Simulation summary

compound; symmetry; system; method; remark; result
VSi2; #180; one O atom captured by the V monovacancy, O in 3-fold Si coordination; r2SCAN; not checked against measurements; "binding energy of interstitial O to the vacancy (positive if they attract, without zero-point energy) 1.83 eV; binding energy of interstitial O to the vacancy (positive if they attract, with zero-point energy) 1.85 eV"
MgO; -; missing Mg atom complexed with a F-for-O substitution, charge +1, spin 1, about Cs symmetry, nucleus: O with 5 Mg at 2.13 to 2.24 Å, 2.96 Å from the atom with the most spin; r2SCAN on HSE06 geometries; "HSE06, which gave the structure, may spread the hole too far; in a test radical the isotropic part was over 25% off the all-electron value"; "isotropic ¹⁷O hyperfine coupling a -35.6 MHz; axial ¹⁷O hyperfine coupling b (A∥ = a + 2b) -41.7 MHz"
ZrSiO4 in non-crystalline form; -; reaction Si-O + NH3 → Si-NH2 + H-O of one molecule with one Si-O bond, with the unreacted molecule near a typical 1.64 Å bond between the Si to be attacked (4 O neighbors) and the leaving O (2 Si neighbors, bond angle 120°); r2SCAN+rVV10; "a learned potential made the glass; other bonds change too"; "Bader charge of the attacked Si 3.24 e; Bader charge of the leaving O -1.62 e; Bader charge of the molecule's N -1.27 e; Bader charge of the transferred H 0.45 e"
amorphous In-Ga mixed oxide with a molar In-to-Ga ratio of 1:1; -; "O atom (bonded to 2 In and 1 Ga; to 3 Ga without the defect; 2.49 Å from the defect) at an O vacancy with one H 2.1 Å away (charge -1; as H on metal; the missing O was bonded to 3 Ga; the metals nearest to the vacant site are Ga at 1.7 Å, In at 1.7 Å, Ga at 2.7 Å, Ga at 3.3 Å and Ga at 3.4 Å)"; HSE06 on r2SCAN geometries; "such values missed their lab check; a learned potential made the glass; metals trap two of the electrons, and in HSE06 such forms are almost never as stable as charge +1; includes a lasting rearrangement of the glass"; quadrupole coupling C_Q of ¹⁷O -4.34 MHz
Mo-on-Mo(111) thermal ALD with (C5H5)Mo(CO)2NO dosed before O2 in each cycle; -; doses: 10 Pa for 2 s then 100 Pa for 10 s, with 5 s purges; a mean-field microkinetic model on rev-vdW-DF2 (worse than guessing on published processes); "this model missed its lab check; the growth of metal is probably false, as such processes give oxides; the precursor already loosens a ligand as it lands; the model has no sink for the precursor's carbon, so any that stays limits growth; saturation is unsure, as dense layers rebuild the surface; self-limited growth"; net Mo growth per cycle (400 °C) 5.6 atoms/nm²
an O vacancy with added 2 H near the interface of SiO2 on the polar faces of GaN; -; 1.4 Å into the amorphous SiO2 from interface 2, the N face, (000-1), of GaN against SiO2; r2SCAN; "one site in one model; a metastable level in HSE06; the same calculation in HSE06 missed its lab check"; transition level above valence band of GaN (+1/0) 1.29 eV
clean Si(111) 2×2, adatom/rest-atom reconstructed; -; "C atom (in CH3; bonded to 3 H, and to Si of the surface) of reacted AlMe2Cl (split into CH3AlCl (on Si) and CH3 (on Si)), areal coverage of 0.65 per square nanometer"; HSE06 ΔSCF on r2SCAN+rVV10 geometries; "not checked against measurements; the real surface's full reconstruction is left out; other products may be lower"; core-level C 1s binding-energy shift (relative to C bonded to 3 H and Al in gaseous AlMe2Cl) -1.00 eV
TiN(100) with each replaced N exchanged for 3 F, 1.4 per nm², starting from the bare surface; -; recoil ejection of TiF from the surface, TiF launched outward along the surface normal with 8.397 eV, all its atoms moving at one velocity, 4 Ti-N and 1 Ti-F surface bonds, Ti 1.79 Å below the highest atom, 0.71 nm² cell at 0 K, single run; r2SCAN molecular dynamics; -; "kinetic energy of the TiF along the normal (at 120.68 fs) 0.98 eV; kinetic energy of the TiF along the normal (at 151.56 fs) 0.79 eV"
O interstitial near the m-HfO2(001)/a-SiO2 interface; -; d = 5.5 Å from interface 1 into a-SiO2, bonding: 1 O (q = +2), 2 Si (q = -2); TASK; "one site in one model; one charge is only metastable; includes a wider rearrangement of the stack; not converged with the cell's size; its depth differs with its charge; the same calculation in HSE06 missed its lab check"; transition level above valence band of monoclinic HfO2 (-1/-2) -0.36 eV
the reaction HI* → H* + I* on Ru(0001) precovered with 1.9 (Cp) per nm²; -; 1.59 nm² cell; harmonic transition-state theory on rev-vdW-DF2; "this method missed its lab check on clean surfaces' barriers; any barrier to entering the layer is left out"; log10 of the reaction probability per collision from the gas (300 °C, if the layer doesn't block it) 0.0
elementary reaction MoBr4(ads) + SiH3(ads) → MoBr3(ads) + SiH3Br(ads) on Si-terminated hex-MoSi2(10-11); -; -; optB88-vdW//rev-vdW-DF2; "the same calculation in rev-vdW-DF2 missed its lab check; the surface itself rearranges; the path's real top is probably higher; only an estimate, as no saddle converged; further bonds break past the saddle"; activation barrier from the separately adsorbed reactants 0.70 eV
H-covered Ge(111); -; "reaction GeH3SiH3(g) + H* → SiH3* + GeH4(g) (exchange with a surface group; the two bonds swap partners) at a surface Ge atom, in-plane supercell area 1.25 nm²"; ωB97M-V//r2SCAN+rVV10 with a CCSD(T) cluster correction; not checked against measurements; "adsorption energy before reaction (negative if bound) -0.27 eV; reaction energy (from the separated reactants to the separated products) -0.31 eV; reaction energy (from the separated reactants to the adsorbed products, before desorption) -0.51 eV; desorption energy of the gaseous product 0.20 eV"